Al-site-doped AlAs (F-43m) with 6.8×10²⁰ Be atoms per cm³ (3.12% of that sublattice), periodic array of neutral dopants, at the undoped r2SCAN lattice, no spin-orbit coupling by r2SCAN (remark: not checked against measurements) => number of free holes per dopant atom 1
reaction SiH₂I₂* → SiHI₂* + H* on Si-terminated TaSi₂(101̄2) precovered with 7.9 CH₃O per nm², 1.53 nm² cell by harmonic transition-state theory on r2SCAN+rVV10//rev-vdW-DF2 (remark: the same calculation in rev-vdW-DF2 missed its lab check on clean surfaces' barriers; the surface itself rearranges; the layer rearranges into a lower form than its reference; the layer has a lower arrangement that the search missed; counts from the reactant's rearranged layer; the top may be too high, as its layer is in a higher form than the reactant's; the search may have missed a lower arrangement of the layer; may include a further rebuilding of the surface) => log10 of the reverse reaction rate per site in s⁻¹ at unit coverages and 300 °C -2.0
amorphous Ga-Zn-O with Ga:Zn = 1:5, Zn atom (bonded to 4 O at 1.90 to 2.00 Å), defect-free, quenched sample 3 by r2SCAN (remark: such values missed their lab check; a learned potential made the glass) => ⁶⁷Zn quadrupolar coupling constant C_Q -18.5 MHz, EFG asymmetry parameter η 0.40
hydrogen loss from adsorbed CH₃N(CH₂)CHC(CH₂)O (CH₃N(CH₂)CHC(CH₂)O* → CH₃N(CH)CHC(CH₂)O* + H*) on the Ni/Si-terminated NiSi(010) slab with bulk axes b < a < c by rev-vdW-DF2 (remark: not checked against measurements) => surface reaction energy ΔE, each adsorbate in its own cell 0.36 eV
a single Nb adatom at a B step (with a triangular microfacet) of Ru(0001) by RPBE => E(step foot) − E(terrace) -0.584 eV
wurtzite ZnO [P63mc], P on O's site, net spin 0 μB at charge +3 and 1 μB at charge +2, in a metastable form at charge +3 by HSE06 (remark: the same atoms are lower as another defect; a lower electronic state was found; it has rearranged away from the named sites; one charge is never the lowest (negative U); from an extrapolated curve; such values missed their lab check) => structural relaxation energy of the q = +2 state from the atomic positions of the q = +3 state 1.72 eV
a shorted capacitor of polar (Pca21) HfO2 (001) between C-ended TiC(111) electrodes, 8 cation planes thick, rock-salt TiC strained to fit the film, single domain, polarization counted from cubic fluorite by r2SCAN+rVV10 (remark: this method missed its lab check; an electrode reconstructed; an interface reacted; includes any change in the interface's bonding) => n-type SBH difference between polarization states (away from minus toward the electrode) -1.19 eV, effective electrode screening length (λ_eff) -0.076 Å
antipolar orthorhombic (Pbca) ZrO2 with Ga on 3.12% of the cation sites and V on 3.12% of the cation sites, stress-free, one quasi-random Zr30GaVO64 cell by HSE06 on r2SCAN+rVV10 geometries (remark: not checked against measurements) => calculated band gap (counting any defect levels) 3.20 eV
gaseous Te(OMe)2, name: dimethoxotellurium by binary-encounter-Bethe (BEB) theory on G0W0 levels//ωB97X-D3(BJ) (remark: not checked against measurements) => total electron ionization cross section at 70 eV 14.7 Å², total electron ionization cross section at 100 eV 14.3 Å², total electron ionization cross section at 200 eV 11.4 Å², total electron ionization cross section at 500 eV 6.68 Å², total electron ionization cross section at 1000 eV 4.05 Å²
reaction Si₂Cl₆* → SiCl₂SiCl₃* + Cl* on Si-terminated CoSi₂(111) precovered with 1.8 PF₃ per nm², 1.12 nm² cell by harmonic transition-state theory on RPBE//rev-vdW-DF2 (remark: may be too fast, as any rise to the separated fragments isn't counted; the reactant is unbound in this method, so this means little) => log10(k1/s⁻¹), forward step, T = 200 °C -2.9, log10(k1/s⁻¹), forward step, T = 300 °C -0.2, log10(k1/s⁻¹), forward step, T = 400 °C 1.7
hexagonal molybdenum monocarbide (MoC) [P6̄m2], dissolved Bi, rich limits set by the pure elements or spontaneous vacancies, ignoring other compounds by RPBE on r2SCAN geometries (remark: the same calculation in r2SCAN missed its lab check) => Q (V_C mechanism, equilibrium, Mo-rich, from the most stable site) 6.48 eV, equilibrium activation energy for diffusion by the C vacancy mechanism, relative to its most stable site (C-rich limit) 7.58 eV
a-InGaZnO₄ at a low density of 5.53 g/cm³, O atom (neighbours Ga at 2.12 Å (which has 5 O), In at 2.12 Å (6 O), In at 2.17 Å (5 O), In at 2.18 Å (4 O); 3.75 Å from the defect) at an O vacancy with one H 2.6 Å away (charge 0; as H on metal; the missing O was bonded to 4 In; the metals nearest to the vacant site are In at 2.1 Å, In at 2.2 Å, In at 2.6 Å, In at 2.7 Å and Ga at 3.6 Å) by HSE06 on r2SCAN geometries (remark: a learned potential made the glass; this form is never the stable one in HSE06) => atomic s spin population ρs in the PAW sphere 0.004 electrons, np↑ − np↓ within the atomic PAW sphere 0.051 electrons